Simulation summary

[HSE06 at r2SCAN's lattice] diamond cubic Si, N on a lattice site next to Se on a lattice site, charge 0, C3v symmetry: mean distance from N to 3 Si neighbours (for the defect's N, 64-site cell, one k-point) = 1.834 Å